Computed values

Compound, Case, Method, Remark, Segregation energy relative to a substitutional site in bulk WSi2 (negative = favorable segregation) [eV]
substitutional Co on an Si site at the coincidence interface between tetragonal WSi2(110) and Si-terminated cubic 3C-SiC(111), "substitutional at the most loosely packed Si site, 0.71 nm² per solute, 4:9 supercell matching, rotation 0.2°, in-plane strain in SiC of -1.7% and -2.5%", r2SCAN meta-GGA, "not checked against measurements; an idealized interface, with no sites tried inside the SiC; may not be fully relaxed", -1.19
Sn_W substitutional defect at the (114) symmetric [1-10]-tilt grain boundary in C11b WSi2, "segregation site: most open W, boundary area per solute atom = 0.82 nm²", r2SCAN meta-GGA, not checked against measurements, -1.86